| compound | symmetry | method | formation energy from the elements [eV atom⁻¹] |
|---|---|---|---|
| Li2InGaSe4 | I-4 | DFT (r2SCAN) | -1.05 |